Simulation summary

| Compound | Space group | System | Functional | Remark | Result |
|---|---|---|---|---|---|
| bixbyite In2O3 | Ia-3 | bromine dopant on an oxygen site, ground-state configuration in each charge state | DD-r²SCAN | the supercell may bias an open shell's anisotropy; not checked against measurements | minimum dE_f/dε over defect orientations for biaxial tensile strain in the (001) plane, q = +2, E_F at the VBM -255 meV/%; max. slope of formation energy vs. (001) biaxial tensile strain across orientational variants of the defect, q = +2, E_F = VBM -101 meV/%; strain derivative of the defect formation energy for uniaxial stress along [110] (tensile strain positive), charge state +2, E_F at the VBM, minimum over defect orientations -128 meV/%; strain coefficient of the formation energy (tension positive) for uniaxial loading along [110] with free lateral relaxation, most positive over orientations, charge +2, Fermi level at E_V -29 meV/% |
| clean MgO(100) | - | C atom (in C2H3O2; bonded to 3 H and C) of reacted acetic acid (split into C2H3O2 (on Mg) and H (on O)), areal coverage of 0.71 per square nanometer | r²SCAN ΔSCF on r²SCAN+rVV10 geometries | not checked against measurements; other products may be lower | C 1s core-level shift (CLS) from the line of C with bonds to 3 H and to C in gas-phase AcOH -1.73 eV; initial-state contribution to the C 1s core-level shift relative to C bonded to 3 H and C in gas-phase AcOH -0.82 eV; final-state contribution to the C 1s core-level shift relative to C bonded to 3 H and C in gas-phase AcOH -0.91 eV |
| clean Al(100) surface after uptake of 18.9 F atoms/nm² | - | surface area of 1.27 nm² per cell | r²SCAN+rVV10 | a rebuilt layer, which a real surface needn't reach; from a provisional projection | avg. ICOHP (Al–Al back bonds, intact), before modification, surface Al binding 1 added F -2.00 eV; mean ICOHP of remaining aluminum–aluminum back bonds after the modification at surface Al attached to 1 added F -2.17 eV |
| C2H2 adsorbed on Si(100)-(2×1), with one OH and one H on each dimer, and every OH on the same side of the row | - | coverage 0.85 per nm², reacted: 2 of its C on 1 Si, inserted into a surface bond, and in the surface 1 Si-Si bond opened | ωB97M-V//r²SCAN+rVV10 | not checked against measurements; other products may be lower | reactive adsorption energy relative to the gas-phase molecule (negative = exothermic) -2.14 eV |